First-principles data

Ga₃InNP₂As [Pmm2, orthorhombic] / r2SCAN / formation energy -0.38 eV/atom
Ca₃SbIBr₂ [P4/mmm, tetragonal] / rMS-RPBEl / formation energy -1.60 eV/atom
NbTl₂IO₆ [R3m, rhombohedral] / PBEsol / formation energy -1.29 eV/atom
KScIn2I5Cl [P1] / HSE06 / formation energy -1.27 eV/atom
CsLiCdO2 [C2/m] / HSE06 / formation energy -1.30 eV/atom
FeLiCl₆ [P1̄, triclinic] / PET-OMat-S (machine-learned potential) / formation energy -0.92 eV/atom
ordered SrBr₁.₇₅Cl₀.₂₅ [P4̄3m, cubic] / PET-OMAD-S (machine-learned potential) / formation energy -2.30 eV/atom
Rh₄TiMg₃ [P4/mmm, tetragonal] / r2SCAN+rVV10 / formation energy -0.67 eV/atom
La₂AsSe [P4/mmm, tetragonal] / SevenNet-0 (machine-learned potential) / formation energy -1.83 eV/atom
In2YSi2 [I4/mmm] / MS1 / formation energy 0.02 eV/atom
ordered Ge₀.₂₅Si₀.₇₅ [Cmme, orthorhombic] / r2SCAN / formation energy 0.12 eV/atom
Hg₂BeMgS₄ [I4̄2m, tetragonal] / PET-OMat-S (machine-learned potential) / formation energy -0.65 eV/atom
TaNaK₂O₈ [I4̄2m, tetragonal] / r2SCAN / formation energy -1.52 eV/atom
Zn₃AuRh₂ [Cmmm, orthorhombic] / PBEsol / formation energy -0.39 eV/atom
Sn₃PtBa [I4mm, tetragonal] / r2SCAN / formation energy -0.74 eV/atom
Sn₃SeTe₂ [Immm, orthorhombic] / PET-OMat-S (machine-learned potential) / formation energy -0.33 eV/atom
AgPdMg₂ [P4/mmm, tetragonal] / r2SCAN / formation energy -0.48 eV/atom
NbRbCs₂Se₃Te [Cm, monoclinic] / PBEsol / formation energy -1.02 eV/atom
CsHS [P21/m] / LDA (remark: doubtful: it includes the strain energy of another functional's geometry) / formation energy -0.89 eV/atom [experiment: CsHS (Pm-3m): formation enthalpy -263.2 kJ/mol]
KTl2AlF6 [Fm-3m] / HSE06 / formation energy -2.84 eV/atom
Ta₃TiC₂Sn₂ [P3m1, trigonal] / optB88-vdW (remark: doubtful: it includes the strain energy of another functional's geometry) / formation energy -0.48 eV/atom
Mg2SiS4 [Fd-3m] / LDA (remark: doubtful: it includes the strain energy of another functional's geometry) / formation energy -1.15 eV/atom
Ag₂AuMg₃ [P4/mmm, tetragonal] / MS-PBEl / formation energy -0.42 eV/atom
GaInZn₂Ag₄ [Cmmm, orthorhombic] / PET-OMat-S (machine-learned potential) / formation energy 0.00 eV/atom